| compound | space group | system | theory | remark | result |
|---|---|---|---|---|---|
| ferroelectric orthorhombic hafnium oxide | - | oxygen monovacancy neighboring a titanium-on-hafnium substitution, charge +1, spin 1/2, on the O site with 4 Hf at a mean 2.18 Å, about C1 symmetry, nucleus: Hf with 7 O at 2.03 to 2.26 Å, 3.36 Å from the atom with the most spin | HSE06 | the electron may be partly the host's own | integrated spin magnetization in the atom's Voronoi volume 0.003 electrons; d-projected spin magnetization within the atom's PAW sphere 0.002 electrons |
| 4H-SiC | P63mc | Al on Si's site next to Be on Si's site, 4H polytype, charge -1, spin 1, on the hexagonal site of Si and the hexagonal site of Si, about C1 symmetry, nucleus: Si with 4 C at 1.86 to 1.90 Å, 1.86 Å from the atom with the most spin | r²SCAN on HSE06 geometries | the ground state is unsure | integrated spin magnetization in the atom's Voronoi volume 0.004 electrons |